DFT results

Q: What does r2SCAN give for BaHOBr (P63mc) (remark: without LO-TO splitting)?
A: The highest zone-center phonon is 3749 cm⁻¹.

Task: estimate the HSE06+D3 result for NBrCl (P-1) (remark: without LO-TO splitting).
Answer: highest zone-center phonon 2548 cm⁻¹

Task: estimate the rVV10 result for Pt3SeS5 (R3) (remark: without LO-TO splitting).
Answer: highest zone-center phonon 325 cm⁻¹

Task: estimate the PET-OMat-S (machine-learned potential) result for La2Mn2O3S2 (I4/mmm) (remark: without LO-TO splitting).
Answer: highest zone-center phonon 504 cm⁻¹

Q: What does PBEsol give for RbHBrI (Pm) (on the lattice of CsHBrI) (remark: without LO-TO splitting)?
A: The highest zone-center phonon is 942 cm⁻¹.

Q: What does SevenNet-0 (machine-learned potential) give for V4MgC2Sb (P-6m2) (remark: without LO-TO splitting)?
A: The highest zone-center phonon is 545 cm⁻¹.

Q: What does HISS give for CdRh2Sn (Fm-3m) (remark: without LO-TO splitting)?
A: The highest zone-center phonon is 188 cm⁻¹.

Q: What does optB88-vdW give for CuAg2Al (I4/mmm) (on the lattice of CuAg2In) (remark: without LO-TO splitting)?
A: The highest zone-center phonon is 158 cm⁻¹.

Task: estimate the PET-OMat-S+D3(BJ) (machine-learned potential) result for LaTi2TaO8 (I-4m2) (remark: without LO-TO splitting).
Answer: highest zone-center phonon 858 cm⁻¹

Task: estimate the PET-OMat-S+D3(BJ) (machine-learned potential) result for AlS (P6_3/mmc) (on the lattice of GaS) (remark: without LO-TO splitting).
Answer: highest zone-center phonon 490 cm⁻¹

Q: What does PET-OMat-S (machine-learned potential) give for Mn4TlAl (Cmmm) (remark: without LO-TO splitting)?
A: The highest zone-center phonon is 340 cm⁻¹.

Task: estimate the EAM (force field) result for L12 Au3Cu (+3.6% shear strain between [110] and [001]) (remark: without LO-TO splitting).
Answer: highest zone-center phonon 180 cm⁻¹

Q: What does HSE06 give for CaLiLuIn (F-43m) (remark: without LO-TO splitting)?
A: The highest zone-center phonon is 267 cm⁻¹.

Q: What does r2SCAN give for ReFe4 (I4/mmm) (remark: without LO-TO splitting)?
A: The highest zone-center phonon is 330 cm⁻¹.

Task: estimate the PET-OMAD-S (machine-learned potential) result for GaIn3N4 (Pmn2_1) (remark: without LO-TO splitting).
Answer: highest zone-center phonon 615 cm⁻¹

Q: What does HSE06 give for LiNi2P2 (I4/mmm) (remark: without LO-TO splitting)?
A: The highest zone-center phonon is 511 cm⁻¹.